Calculated properties

crystal  space group  theory  ΔEf [eV per atom]
OsCo5Ga6  Immm  r2SCAN  -0.17